Q: What does r2SCAN give for interstitial Cl in amorphous In-Ga-Zn oxide (In:Ga:Zn = 1:4:1) (charge -1, as a chloride ion, with Cl bonded to Ga at 2.40 Å, In at 2.63 Å, In at 2.91 Å) (remark: a learned potential made the glass)?
A: The highest defect-mode frequency in the harmonic, fixed-host approximation is 253 1/cm and the Bader effective charge of that Cl is -0.68 e.

Q: What does transition-state theory on r2SCAN+rVV10 give for the reaction [C6H5N]H* + MoCl5 → [C6H5N]MoCl4* + HCl at a full inhibitor layer of aniline (bound by aniline → C6H6N* + H*; 1.7 per nm²), less one molecule per cell, on pristine amorphous HfO2 (1.19 nm² cell, gas at 10 Pa) (remark: not checked against measurements; an upper limit; one patch of a glass that a learned potential made; other bonds change too; the reference layer relaxed to a lower form; with estimated vibrations)?
A: The log10 of the net turnover frequency in s⁻¹ at 250 °C, neglecting competing reactions is 4.1, the log10 of the net turnover frequency in s⁻¹ at 400 °C, neglecting competing reactions is 4.1 and the log10 of the net turnover frequency in s⁻¹ at 550 °C, neglecting competing reactions is 4.0.

Q: What does RPBE give for a Si DB (SiO2≡Si•) near the SiO2/strained Si0.75Ge0.25(110) interface (Si0.75Ge0.25 lattice-matched to Si) (1.4 Å into the amorphous SiO2 from interface 1, total charge 0, reaction: Si-H + HF → Si-F + H2) (remark: one path at one site in one model; the products have a lower arrangement; not checked against measurements)?
A: The final-state energy minus the summed energies of the separate neutral passivated site and gas-phase HF molecule is -0.25 eV.

Q: What does r2SCAN+rVV10//rev-vdW-DF2 give for the reaction Ru(C6H6)(chd)* → Ru(cyclo[CCHCHCHCHCH])(chd)* + H* on Ru/Si-terminated CsCl-type RuSi(110) (chd: 1,3-cyclohexadiene) (remark: this method puts whole depositions too far uphill)?
A: The ΔE_rxn (species adsorbed separately) is -1.39 eV.

Q: What does ωB97M-V//PBE0-D3(BJ) give for the gas-phase reaction W(OMe)6 + NH3 → W(NH2)(OMe)5 + MeOH (remark: not checked against measurements; the barrier from the reactants' complex may be much higher)?
A: The apparent enthalpy barrier of the single step at 298 K, relative to infinitely separated reactants is 82.6 kJ/mol, the one-step Gibbs free energy barrier at 298 K and 1 bar relative to the separated reactants is 139 kJ/mol, the one-step Gibbs free energy barrier at 500 K and 1 bar relative to the separated reactants is 175 kJ/mol and the one-step Gibbs free energy barrier at 700 K and 1 bar relative to the separated reactants is 208 kJ/mol.

Task: estimate the scalar-relativistic PBE0 result for an isolated Cl⁰–Sb⁰ atom pair (lowest electronic state found, relative to the separate atoms) (remark: not checked against measurements).
Answer: interaction energy at a separation of 1.2 Å 66.41 eV, interaction energy at a separation of 1.3 Å 44.02 eV, interaction energy at a separation of 1.4 Å 28.28 eV, interaction energy at a separation of 1.5 Å 17.36 eV, interaction energy at a separation of 1.6 Å 9.903 eV and interaction energy at a separation of 1.8 Å 1.593 eV

Q: What does r2SCAN+rVV10//rev-vdW-DF2 give for H2 adsorbed on Rh(111) with an O precoverage of 9.9 nm⁻² (1.01 nm² cell) (remark: the same calculation in rev-vdW-DF2 missed its lab check on clean surfaces; the search may have missed a lower arrangement of the layer; the slab's lower magnetic state isn't used)?
A: The adsorption energy E_ads (negative = bound) is -0.08 eV.

Task: estimate the r2SCAN+rVV10 result for ferroelectric orthorhombic (Pca2_1) HfO2 with 1.56% uncompensated oxygen vacancies (per O site) ((111) film at +2% biaxial strain, Hf32O63 cell, single domain, axis 1 the long one and 3 along the polarization as counted from fluorite) (remark: not checked against measurements).
Answer: elastic constant C44 92 GPa, elastic constant C55 79 GPa and elastic constant C66 124 GPa

Q: What does rev-vdW-DF2 give for Ir(CH3NC(CH3)NCH2) adsorbed on Ir(111) (remark: this method missed its lab check)?
A: The formation energy taking Ir(s), CH4(g), NH3(g) and H2(g) as the reference states is 4.52 eV.

Q: What does r2SCAN+rVV10 give for polar orthorhombic ZrO2 (Pca2₁) with N on 3.12% of anion sites, charge-compensated by vacancies on 1.56% of O sites ((111) film at 0% biaxial strain, Zr32O61N2 cell)?
A: The Z*(Zr), mean is 5.33 e, the Z*(O), mean is -2.69 e and the Z*(N), mean is -3.19 e.

Q: What does harmonic transition-state theory on RPBE//rev-vdW-DF2 give for the reaction CHCHC* → CHC* + CH* on Al-terminated RuAl(100)?
A: The log10(k_1/s⁻¹), forward step, T = 200 °C is -4.8, the log10(k_1/s⁻¹), forward step, T = 300 °C is -1.6, the log10(k_1/s⁻¹), forward step, T = 400 °C is 0.7 and the log10 of the reverse rate constant in s⁻¹ at 300 °C, per site at unit coverages is 5.5.

Q: What does rev-vdW-DF2 give for isolated chromium adatom on an unsupported 2H-MoS2 monolayer (remark: such values missed their lab check)?
A: The (+1/0) level relative to the valence band maximum is 1.10 eV, the (+1/0) level's depth below the conduction band minimum is 0.62 eV and the charge-state transition energy E(+1/0) on the absolute vacuum scale is -5.06 eV.

Task: estimate the CCSD(T)//ωB97X-D3(BJ) result for gaseous TeCl4 (name: tellurium tetrachloride) (remark: not checked against measurements).
Answer: vertical ionization potential 10.36 eV, adiabatic ionisation energy 9.99 eV, EA (vertical) 1.72 eV and vertical detachment energy of the anion 4.37 eV

Task: estimate the transition-state theory on ωB97M-V//r2SCAN+rVV10 with a CCSD(T) cluster correction result for the reaction SiHCl3(g) + H* → SiHCl2* + HCl(g) (exchange with a surface group; the two bonds swap partners) at a surface Ge atom next to Si on (2×1) phase of H-covered Si(001) (2.36 nm² cell) (remark: not checked against measurements).
Answer: log10 of the rate in s⁻¹ per unoccupied site for gas-phase reactant at 1 Torr crossing the barrier at 400 °C -10.7, log10 of the rate in s⁻¹ per unoccupied site for gas-phase reactant at 1 Torr crossing the barrier at 600 °C -7.7, log10 of the rate in s⁻¹ per unoccupied site for gas-phase reactant at 1 Torr crossing the barrier at 800 °C -5.7, log10 of the rate in s⁻¹ per unoccupied site for gas-phase reactant at 1 Torr crossing the barrier at 1000 °C -4.4, log₁₀ of the first-order rate constant for reaction from the adsorbed state, in s⁻¹, at 400 °C -1.9 and log₁₀ of the first-order rate constant for reaction from the adsorbed state, in s⁻¹, at 600 °C 1.5

Task: estimate the transition-state theory on optB88-vdW//r2SCAN+rVV10 (no better than guessing on published processes) result for the initial uptake of dimethylbis(methylcyclopentadienyl)hafnium after the inhibitor aniline (100 Pa; a full layer wherever it stays) on bare W(110) versus amorphous Si3N4 with 4.3 NH2 and 4.3 NH per nm² (precursor at 10 Pa) (remark: r2SCAN+rVV10 missed its lab check on sticking probabilities; first steps on ideal surfaces, not a film's selectivity; one patch of a glass that a learned potential made; the slab has a lower form; this approach missed its lab check on selectivity; uptake on W(110) is rough).
Answer: lg of the substrate-to-substrate uptake rate ratio, W(110) divided by Si3N4, T = 150 °C 4.6, lg of the substrate-to-substrate uptake rate ratio, W(110) divided by Si3N4, T = 250 °C 3.7 and lg of the substrate-to-substrate uptake rate ratio, W(110) divided by Si3N4, T = 350 °C 3.1

Q: What does r2SCAN give for an O atom (bonded to 1 In, 2 Ga and 1 Zn; to 2 In, 1 Ga and 1 Zn without the defect; 3.31 Å from the defect) at interstitial H (charge -1; as a hydroxyl; nearest metals Zn at 2.4 Å, Ga at 2.5 Å, In at 2.7 Å, In at 2.7 Å and In at 2.7 Å) in amorphous InGaZnO_x (In/Ga/Zn molar ratio 2/1/3) (remark: not checked against measurements; a learned potential made the glass; metals trap two of the electrons, and in HSE06 such forms are almost never as stable as charge +1; includes a lasting rearrangement of the glass; without the cell's charged background, about 0.2 eV higher per unit of positive charge; with the core hole its sign may differ)?
A: The initial-state chemical shift of the O 1s binding energy from its mean in the defect-free film is -0.01 eV and the defect-induced initial-state shift in the O 1s binding energy of the same atom is 0.16 eV.